{"compound": "HfSnSeS3", "system": "sheet", "method": "PBE", "remark": "doubtful: the cell and its end members may not have kept one structure", "E_mix (reference: Sn2SeS3 and Hf2SeS3 sheets of the same type) [meV atom⁻¹]": 65.76}